{"compound": "amorphous SiO2 with 4.1 OH per nm²", "system": "band of the skeletal bend at Si bonded to C and three O (mixed with the antisymmetric Si-O stretch of O bonded to C and Si; one mode per cell) at the reacting site after the step O-H* + Si(nPr)(OMe)3 → O-Si(nPr)(OMe)2* + MeOH, 1.5 nm² cell", "method": "rev-vdW-DF2", "remark": "not checked against measurements; one small patch, and a learned potential made the glass; the product may have lower forms", "surface-normal component of the infrared intensity per cell [km/mol]": 0.0}
{"compound": "clean Si(001)-(2×1) surface", "system": "band of the antisymmetric Si-H stretch of SiH2 bonded to Ge and Si (mixed with the Si-H stretch of SiH2 bonded to Si; one mode per cell) at the reacting site after the step Si2H6(g) → Si2H5* + H* (at the two atoms of one dimer (bare Si and bare Ge)), 2.4 nm² cell", "method": "PBEsol", "remark": "not checked against measurements; the product may have lower forms", "surface-normal component of the infrared intensity per cell [km/mol]": 19}